Compound	Case	Functional	Remark	Solution energy (taking up rutile TiO2 and giving off monoclinic HfO2) [eV per Ti]
free-standing (100) slab of polar orthorhombic (Pca21) Hf$_{0.5}$Zr$_{0.5}$O$_2$ with 6 cation layers	polar axis c, Hf and Zr in alternate planes, 1×2 cell, bare, doped with 1 Ti for Hf per 51 Å² cell, dopants in the middle layers	LDA on r2SCAN+rVV10 geometries	not checked against measurements; the doped film is only metastable	0.062
unsupported 6-cation-layer HfO$_2$ ($\bar{1}$11) slab cleaved from the monoclinic P21/c phase	bare, doped with 1 Ti for Hf per 44 Å² cell, dopants in the outermost cation layer	one-shot HSE06 on r2SCAN+rVV10 orbitals and geometries	not checked against measurements	0.099